N at the coincidence interface of Ir(111) with N-terminated WC-type TaN(0001), most stable site, one solute atom per 1.02 nm², matched at 16:13 surface cells, rotated by 13.9°, TaN strained by 2.7% and 2.7% | DFT (r2SCAN) (remark: an idealized interface, with no sites tried inside the TaN) | shortest N-Ir distance from the solute: 1.93 Å | nearest N neighbour distance from the N solute: 2.59 Å | N solute charge from Bader analysis: -0.88 e | nitrogen solute atomic volume from Voronoi analysis: 10.1 Å³
N segregated at the Σ5 (310)[001] symmetric tilt grain boundary in fcc Ir, most stable site, one solute atom per 0.94 nm² | DFT (r2SCAN) | shortest N-Ir distance from the solute: 1.93 Å | N solute charge from Bader analysis: -0.88 e | nitrogen solute atomic volume from Voronoi analysis: 10.7 Å³